mercury chromium selenide (Fd-3m, no. 227)
functional: r²SCAN
shear modulus: 27 GPa
Young's modulus: 72 GPa